| compound | system | theory | remark | molecular adsorption energy (negative if bound) [eV] |
|---|---|---|---|---|
| clean TiN(100) surface | dicarbonyl(cyclopentadienyl)(ethyl)ruthenium adsorbed, A = 1.16 nm² per cell | rev-vdW-DF2//r2SCAN+rVV10 | not checked against measurements | -1.28 |
| clean W(110) | H2O adsorbed on a full inhibitor layer of N,N-dimethylaniline (bound by PhNMe2 → C8H10N* + ½ H2; 2.0 per nm²), A = 1.48 nm² per cell | optB88-vdW//r2SCAN+rVV10 | r2SCAN+rVV10 missed its lab check on layers' densities and losses | -0.29 |
| amorphous HfO2 with 6.7 OH per nm², carrying the product of O-H* + MoO2Br2 → O-MoO2Br* + HBr | H2 adsorbed, 1.19 nm² cell | ωB97M-V//r2SCAN+rVV10 | not checked against measurements; one patch of a glass that a learned potential made | -0.16 |